Computed values

At the DFT-r2SCAN level, Sr2Pd6In in C2/m, monoclinic shows a mean Bader charge (Sr) of 1.37 e, a mean Bader charge (Pd) of -0.52 e and a mean Bader charge (In) of 0.40 e. At the DFT-r2SCAN level, WMoC2 in Imm2 shows a field gradient Vzz (W) of 10.7 ×10²¹ V/m², a field gradient's asymmetry (W) of 0.33, a field gradient Vzz (Mo) of -4.04 ×10²¹ V/m², a field gradient's asymmetry (Mo) of 0.62, a quadrupole coupling size (Mo) of 2.15 MHz and a highest NQR line (Mo) of 0.605 MHz. According to DFT-r2SCAN, SrTeO4 in Pbcn has a distance to the next valence band of 0.00 eV. At the r2SCAN+rVV10 level, Sn2S3 in P21/m shows an elastic constant (C44) of 30.7 GPa, an elastic constant (C55) of 23.3 GPa, an elastic constant (C66) of 20.1 GPa, an elastic constant (C15) of 10.0 GPa, an elastic constant (C25) of 10.4 GPa and an elastic constant (C35) of 17.9 GPa.